PBEsol predicts that HfTiVN3 in I4mm (-0.5% biaxial strain in the (001) plane) has a density of states N(E) averaged over approximately EF ± 0.2 eV of 0.497 states/eV per atom, an elastic strain energy of 1.182 meV per atom and an average in-plane normal stress (+ tensile, − compressive) of -3.744 GPa. MACE-MPA-0 (machine-learned potential) gives La2BiFeO6 in P-6m2 (remark: without LO-TO splitting) a highest-frequency Γ mode without LO–TO splitting of 665 cm^-1. SevenNet-l3i5+D3(BJ) (machine-learned potential) predicts that GaAl2P3 in Imm2, orthorhombic has a cell volume per atom of 20.2 A^3/atom. PBE predicts that HfZr2SnS8 in C2/m has a lattice parameter a of 12.77 Å, a cell length b of 7.413 Å, a c of 7.423 Å, a density ρ of 4.234 g/cm3, a ⟨dNN⟩ of 2.573 Å and an angle β between the conventional lattice vectors a and c of 124.7 °. PBEsol gives TaNb2VO10 in P-4, tetragonal (ε_biax = -3.6% in the (001) plane, all other strains zero) (remark: doubtful) a hole effective mass (harmonic mean over directions) of 1.704 m₀. r²SCAN predicts that elemental gallium-II in I-43d, cubic (+1% biaxial strain parallel to (111)) has a density of states N(E) averaged over approximately EF ± 0.2 eV of 0.370 states/eV per atom, an elastic strain energy of -0.108 meV per atom and an average in-plane normal stress (+ tensile, − compressive) of 0.369 GPa. vdW-DF-C09 predicts that Bi2RuVO6 in P4/mmm, tetragonal (at 8 gigapascals) has a density of states N(E) averaged over approximately EF ± 0.2 eV of 0.612 states/eV per atom, a spin polarisation of the electronic states near the Fermi level of 48.24 % and a maximum local spin moment of 0.847 Bohr magnetons. PET-MAD-S 1.6 (machine-learned potential) predicts that TiRu3Al6 in Amm2, orthorhombic has a cell volume per atom of 14.1 A^3/atom. rev-vdW-DF2 predicts that BiRuO3 in P4mm has a density of states N(E) averaged over approximately EF ± 0.4 eV of 0.538 states/eV per atom. PBEsol gives Ge3As5 in R3m, rhombohedral (at 1 gigapascals) a computed energy gap of 0.00 eV. PBE predicts that ZrMn6Al3As3 in P-6m2, hexagonal (+3% biaxial strain parallel to (0001)) has a net magnetization of 0.94 μ_B/atom. PBE gives CdSnSSe in P4/mmm (at 1 GPa) a density of states N(E) averaged over approximately EF ± 0.2 eV of 0.183 states/eV per atom and an average Fermi velocity of 7.312 10⁵ m/s.